Simulation summary

Mo (molybdenum), (110) slab, 20.1 Å slab / r²SCAN / surface energy: 3.15 J/m² [measured: Mo (Im-3m): mean surface energy 2.6 J/m²]
orthorhombic scandium aluminum indium nitride Sc4AlInN6(010) surface in No. 65, 13.4 Å slab / PBEsol (remark: doubtful: it includes the strain energy of another functional's geometry) / surface energy: 1.16 J/m²
orthorhombic Ta2WCN2(010) surface in No. 38, 4.6 Å slab / PET-OMAD-S (machine-learned potential) / surface energy: 3.23 J/m²
Co in Fm-3m, (001) surface, 8.8 Å film / WC (remark: doubtful: it includes the strain energy of another functional's geometry) / surface energy: 2.90 J/m² [measured: Co (Fm-3m): mean surface energy 2.282 J/m² (high temperature, near melting point)]
Au (gold), (111) slab, 12.0 Å slab / LDA (remark: doubtful: it includes the strain energy of another functional's geometry) / surface energy: 1.26 J/m² [measured: Au (Fm-3m): mean surface energy 1.4 J/m² (solid-vapor)]
orthorhombic tantalum nickel silicide TaNiSi2(100) surface in No. 31, 6.1 Å slab / PBE / surface energy: 1.19 J/m²
Zn2SSe in R3m, (11-20) surface, 7.8 Å film / PBEsol / surface energy: 0.44 J/m²
NaSbTe2 in P3m1, (11-20) surface, 15.6 Å film / r²SCAN (remark: doubtful: it includes the strain energy of another functional's geometry) / surface energy: 0.00 J/m²
PdNiSi2 in P21/m, (001) surface, 5.9 Å film / PBE / surface energy: 1.63 J/m²
tetragonal Ti4CS(100) surface in No. 119, 8.9 Å slab / PET-OMat-S (machine-learned potential) / surface energy: 1.04 J/m²
CoAlO3 in R-3, (11-20) surface, 7.2 Å film / PBEsol / surface energy: 2.18 J/m²
rhombohedral magnesium cadmium telluride MgCd3Te4(11-20) surface in No. 160, 4.6 Å slab / PBEsol / surface energy: 0.25 J/m²
orthorhombic Hg5Se2Te3(100) surface in No. 44, 6.9 Å slab / revPBE+D3 (remark: doubtful: it includes the strain energy of another functional's geometry) / surface energy: 0.36 J/m²
chalcopyrite magnesium silicon arsenide(110) surface in No. 122, 10.5 Å slab / PBE / surface energy: 0.62 J/m²
rhombohedral Si3C(11-20) surface in No. 160, 5.1 Å slab / MACE-MPA-0 (machine-learned potential) / surface energy: 1.10 J/m²
SnGe2SeTe2 in P3m1, (11-20) surface, 8.5 Å film / PET-MAD-S 1.6 (machine-learned potential) / surface energy: 0.28 J/m²
monoclinic scandium indium aluminum nitride Sc3In2AlN6(100) surface in No. 12, 6.8 Å slab / PBE / surface energy: 0.74 J/m²
trigonal PtTe2 (platinum ditelluride) in No. 164, (10-10) slab, 3.5 Å slab / MACE-MPA-0 (machine-learned potential) / surface energy: 0.31 J/m²
AuCu3-type NdPt3(111) surface, 4.7 Å slab / PBEsol / surface energy: 1.36 J/m²
Al3BiAsSb in P3m1, (11-20) surface, 8.6 Å film / r²SCAN / surface energy: 0.55 J/m²
HfTi2 in C2/m, (100) surface, 7.3 Å film / PBEsol / surface energy: 1.88 J/m²
L10 FeNi(110) surface, 7.0 Å slab / PBE (remark: doubtful: it includes the strain energy of another functional's geometry) / surface energy: 2.39 J/m²
orthorhombic intermetallic Nb2W(001) surface in No. 69, 13.7 Å slab / PET-MAD-S 1.6 (machine-learned potential) / surface energy: 2.14 J/m²
rhombohedral antimony(11-20) surface in No. 166, 4.3 Å slab / PBEsol / surface energy: 0.36 J/m²